{"formula": "K3MnRh3S8", "sg": "R-3m", "xc": "r2SCAN meta-GGA", "calculated energy band gap [eV]": 0.73}
{"formula": "ZnGa2TeSe3", "sg": "P1, No. 1", "xc": "r2SCAN+rVV10", "calculated energy band gap [eV]": 1.73}
{"formula": "CaB2C2", "sg": "P4/mbm, No. 127", "xc": "HSE06 hybrid DFT", "calculated energy band gap [eV]": 0.00}
{"formula": "CsKPdCl6", "sg": "P312, No. 149", "xc": "HSE06 hybrid DFT", "calculated energy band gap [eV]": 2.89}
{"formula": "C18H4F10N2O", "sg": "P1, No. 1", "xc": "HSE06 hybrid DFT", "calculated energy band gap [eV]": 2.43}
{"formula": "Na3SmBr6", "sg": "R-3, No. 148", "xc": "HSE06 hybrid DFT", "remark": "4f levels left out", "calculated energy band gap [eV]": 5.58}
{"formula": "La4BiTeS2", "sg": "Imma", "xc": "r2SCAN+rVV10", "calculated energy band gap [eV]": 0.00}
{"formula": "LiBeN2H5F4 (lithium hydrazinium fluoroberyllate)", "sg": "Pna21, No. 33", "xc": "HSE06 hybrid DFT", "calculated energy band gap [eV]": 7.53}
{"formula": "Bi2TiO5", "sg": "Pnma, No. 62", "xc": "HSE06 hybrid DFT", "calculated energy band gap [eV]": 3.74}
{"formula": "AuRu(SO4)2", "sg": "P-1", "xc": "HSE06 hybrid DFT", "calculated energy band gap [eV]": 2.37}
{"formula": "KTl2Cl4", "sg": "C2/m, No. 12", "xc": "HSE06 hybrid DFT", "calculated energy band gap [eV]": 2.39}
{"formula": "Pu2Br2F3", "sg": "C2/m, No. 12", "xc": "r2SCAN meta-GGA", "calculated energy band gap [eV]": 0.48}
{"formula": "C30H28B2N2O4", "sg": "P-1, No. 2", "xc": "HSE06 hybrid DFT", "calculated energy band gap [eV]": 3.35}
{"formula": "BiMgO2F", "sg": "P4mm", "xc": "GW (G0W0@r2SCAN)", "calculated energy band gap [eV]": 4.09}
{"formula": "NaCu3MnSe4", "sg": "P-43m, No. 215", "xc": "HSE06 hybrid DFT", "calculated energy band gap [eV]": 0.00}
{"formula": "Na2UNp2Se6", "sg": "C2/m, No. 12", "xc": "HSE06 hybrid DFT", "calculated energy band gap [eV]": 1.34}
{"formula": "YV2B6", "sg": "P6/mmm, No. 191", "xc": "r2SCAN meta-GGA", "calculated energy band gap [eV]": 0.00}
{"formula": "RbK2BN2", "sg": "I4/mmm, No. 139", "xc": "HSE06 hybrid DFT", "calculated energy band gap [eV]": 2.53}
{"formula": "Ba2AuI", "sg": "R3m, No. 160", "xc": "HSE06 hybrid DFT", "calculated energy band gap [eV]": 0.00}
{"formula": "Ba2FeInO5", "sg": "Imma, No. 74", "xc": "HSE06 hybrid DFT", "calculated energy band gap [eV]": 3.12}
{"formula": "Rb3Sr(BO3)2", "sg": "P-3m1, No. 164", "xc": "HSE06 hybrid DFT", "calculated energy band gap [eV]": 0.00}
{"formula": "La2Ir3AuSi4", "sg": "P-4m2, No. 115", "xc": "HSE06 hybrid DFT", "calculated energy band gap [eV]": 0.00}
{"formula": "C15H10ClFO3S", "sg": "P-1", "xc": "r2SCAN+rVV10", "calculated energy band gap [eV]": 3.49}
{"formula": "UNi2Ru", "sg": "P4/mmm, No. 123", "xc": "r2SCAN meta-GGA", "calculated energy band gap [eV]": 0.00}